Computed values

crystal	symmetry	case	method	remark	result
KScSeTe	No. 160	(11-20) face, 6.1 Å thick film	PBEsol	-	surface energy γ 0.54 J m⁻²
Ba2LaAg6	No. 191	-	PBEsol	-	mean density of states in a window of roughly ±0.2 eV centred on E_F 0.608 states/eV per atom; Voigt–Reuss–Hill shear modulus 16.80 GPa; polycrystalline Young's modulus (Hill) 44.85 GPa; C11 86.52 GPa; C12 55.20 GPa; C13 31.45 GPa
Ti2VO4	Fdd2	(100) surface, 7.1 Å film	r2SCAN	doubtful	VBM depth below vacuum 3.83 eV
Ca2Zn3Ga4Sn	No. 115	neutral V_Zn defect (5-fold site), calculated in a cell of 30 atoms	EV93	-	mean density of states in a window of roughly ±0.4 eV centred on E_F 0.310 states/eV per atom
Ti2IrGe2	No. 12	-	TM	-	theoretical bandgap energy 0.00 eV
Ti2Mo5CrN8	No. 156	-	r2SCAN	-	length of lattice vector a 2.844 Å; c lattice constant 22.15 Å
Zr2PbC MAX phase	-	-	HSE06	-	mean density of states in a window of roughly ±0.2 eV centred on E_F 0.350 states/eV per atom
MgYNiCu	No. 216	-	HISS+SOC	-	theoretical bandgap energy 0.00 eV
Ru3CoNi2	No. 8	(010) face, 7.8 Å thick film	BEEF-vdW	doubtful: it includes the strain energy of another functional's geometry	surface energy γ 2.63 J m⁻²
Ir6NiGa5	-	(001) thin film, ~13 Å slab cut parallel to {110} of the cubic parent structure, with Al occupying the outermost Ga sites	PBEsol	-	⟨d_NN⟩ 2.539 Å; thickness d from the bottommost to the topmost atom 10.93 Å; nearest-neighbour separation between a substitutional atom and the host film 2.609 Å
Cs4FeO3	No. 2	Ga_Fe defect, substitution level 1/4	r2SCAN	-	ΔE_sub -0.08 eV
silver(II) sulfate	No. 82	(100) face, 8.8 Å thick film	HSE06	doubtful: it includes the strain energy of another functional's geometry	surface energy γ 0.11 J m⁻²
LaIn2BiSe4	No. 10	S_Se defect (next to 2 Bi, 3 In and 1 La), substitution level 1/16	HSE06	doubtful: it includes the strain energy of another functional's geometry	ΔE_sub 0.00 eV
Sc2V3O8	No. 12	(100) face, 5.0 Å thick film	PBEsol	-	vacuum work function 1.73 eV
Ca3TaN3	No. 63	(001) face, 10.2 Å thick film	BLYP	doubtful: it includes the strain energy of another functional's geometry	surface energy γ 0.72 J m⁻²
Ca2Pd6As3	No. 157	-	LDA	-	mean density of states in a window of roughly ±0.4 eV centred on E_F 0.369 states/eV per atom